Computed values

| Formula | Symmetry | System | Method | Result |
|---|---|---|---|---|
| NbO (niobium(II) oxide) | Pm-3m | - | LAK | electronic DOS in a window of about ±0.2 eV centered on the Fermi energy 0.331 states/eV per atom |
| TaReS2Se2 | P3m1 | - | DFT (LDA) | electronic DOS in a window of about ±0.2 eV centered on the Fermi energy 0.705 states/eV per atom |
| MgSn | Pm-3m | - | rVV10 | electronic DOS in a window of about ±0.2 eV centered on the Fermi energy 0.481 states/eV per atom |
| PdNi2Sn4 | R-3m | pressurized to 8 GPa | DFT-r2SCAN | electronic DOS in a window of about ±0.2 eV centered on the Fermi energy 0.302 states/eV per atom |
| Mo2Pd5Ir | Amm2 | +3.38% shear strain between [100] and [001] | LDA (VWN) | electronic DOS in a window of about ±0.2 eV centered on the Fermi energy 0.799 states/eV per atom |
| ZrWCoSi2 | I-4m2 | (110)-plane biaxial strain: +3% | DFT-HSE06 | electronic DOS in a window of about ±0.2 eV centered on the Fermi energy 0.294 states/eV per atom; spin polarization around the Fermi energy -14.53 %; maximum local spin moment 2.104 Bohr magnetons; E_strained − E_unstrained 33.06 meV atom⁻¹; ⟨σ∥⟩ (tension positive) 11.17 GPa |
| CGeSi4 | P3m1 | - | DFT-r2SCAN | electronic DOS in a window of about ±0.2 eV centered on the Fermi energy 0.098 states/eV per atom |
| NiCu2 | P-3m1 | - | WC | electronic DOS in a window of about ±0.2 eV centered on the Fermi energy 0.594 states/eV per atom; mean Fermi velocity ⟨vF⟩ 4.761 10⁵ m/s |
| Hf2Zr2As | P-3m1 | - | DFT-HSE06 | electronic DOS in a window of about ±0.2 eV centered on the Fermi energy 0.543 states/eV per atom; G_VRH 44.83 GPa; Young's modulus (Voigt–Reuss–Hill average) 117.5 GPa; c11 176.2 GPa; c12 73.60 GPa; c13 64.59 GPa |
| Ti3AuN | Pm-3m | (001)-plane biaxial strain: +3% | r2SCAN+D3(BJ)-ATM | electronic DOS in a window of about ±0.2 eV centered on the Fermi energy 0.568 states/eV per atom; spin polarization around the Fermi energy 42.28 %; maximum local spin moment 0.317 Bohr magnetons; E_strained − E_unstrained 21.19 meV atom⁻¹; ⟨σ∥⟩ (tension positive) 9.125 GPa |
| CaIn3Zn | I4mm | - | LAK | electronic DOS in a window of about ±0.2 eV centered on the Fermi energy 0.197 states/eV per atom |
| MoNbS2Se2 | P-6m2 | - | rVV10+SOC | electronic DOS in a window of about ±0.2 eV centered on the Fermi energy 0.596 states/eV per atom |
| TiMoN | Imma | - | DFT-r2SCAN | electronic DOS in a window of about ±0.2 eV centered on the Fermi energy 0.582 states/eV per atom; direction-averaged ωp 3.891 eV; directionally averaged resistivity–mean free path product 12.25 10⁻¹⁶ Ω m² |
| La5Ag | P4/mmm | +1% biaxial strain in the (110) plane | HSE12s | electronic DOS in a window of about ±0.2 eV centered on the Fermi energy 1.444 states/eV per atom; E_strained − E_unstrained 0.877 meV atom⁻¹; ⟨σ∥⟩ (tension positive) 0.387 GPa |
| In2Al3P5 | R-3m | - | MGGAC | electronic DOS in a window of about ±0.2 eV centered on the Fermi energy 0.323 states/eV per atom |
| AuCuZn | P3m1 | - | HSEsol | electronic DOS in a window of about ±0.2 eV centered on the Fermi energy 0.233 states/eV per atom; mean Fermi velocity ⟨vF⟩ 12.95 10⁵ m/s |